First-principles data

1. atomic Cl on IrSi(011), Si termination, axis convention b < a < c, precovered by 12.7 F per nm², simulation cell of 1.57 nm² in the surface plane: rev-vdW-DF2 (remark: the surface itself rearranges; the layer rearranges into a lower form than its reference; an adsorbed state may be short-lived; the search may have missed a lower arrangement of the layer; may include a further rebuilding of the surface; the layer is metastable) net Bader charge on the adsorbate -0.52 e, work function change on adsorption -0.01 eV, highest harmonic wavenumber of the adsorbate 269 cm-1
2. SiH₂I adsorbed on Si-terminated tetragonal MoSi₂(112) precovered with 4.0 N(CH₃)₂ per nm², simulation cell of 1.24 nm² in the surface plane: rev-vdW-DF2 net Bader charge on the adsorbate -0.19 e, work function change on adsorption 0.49 eV, highest harmonic wavenumber of the adsorbate 2158 cm-1
3. atomic Br adsorbed on Al-terminated Al₃Ta(110) precovered with 7.2 Br per nm², simulation cell of 1.4 nm² in the surface plane: rev-vdW-DF2 (remark: the surface itself rearranges; the layer rearranges into a lower form than its reference; the layer has a lower arrangement that the search missed; may include a further rebuilding of the surface) net Bader charge on the adsorbate -0.77 e, work function change on adsorption 0.22 eV, highest harmonic wavenumber of the adsorbate 161 cm-1
4. AlClI₂* on Al/Co-terminated CoAl(110) precovered with 6.6 Cl*/nm², simulation cell of 0.91 nm² in the surface plane: rev-vdW-DF2 (remark: the layer rearranges into a higher form than its reference, and a lower one may exist) net Bader charge on the adsorbate -0.18 e, work function change on adsorption 0.45 eV, highest harmonic wavenumber of the adsorbate 344 cm-1
5. SiMe2(NMe2)2 adsorbed on hydroxylated monoclinic HfO2(001), with 7.6 bridging OH per nm², coverage 0.95 per nm², intact: r2SCAN+rVV10 net Bader charge on the adsorbate 0.07 e, vacuum level shift on adsorption -0.61 eV
6. SiF₂CH₃/CoSi₂(110) with mixed Co/Si termination: rev-vdW-DF2 net Bader charge on the adsorbate -0.01 e, work function change on adsorption (one adsorbate per 1.21 nm²) 0.18 eV, highest harmonic wavenumber of the adsorbate 3029 cm-1
7. Ir(Me-amd)(CO)2 adsorbed on Ir(111) precovered with 23.0 B per nm², 1.61 nm² cell, Me-amd: N,N'-dimethylacetamidinate: rev-vdW-DF2 (remark: the layer has a lower arrangement that the search missed; the search may have missed a lower arrangement of the layer) net Bader charge on the adsorbate -0.28 e, work function change on adsorption -0.79 eV, highest harmonic wavenumber of the adsorbate 3075 cm-1
8. SiH2I2 adsorbed on Co/Si-terminated CoSi(100) precovered with 2.6 acac per nm², 1.56 nm² cell, acac: acetylacetonate: rev-vdW-DF2 (remark: it may split as it lands) net Bader charge on the adsorbate -0.22 e, work function change on adsorption 0.10 eV, highest harmonic wavenumber of the adsorbate 2059 cm-1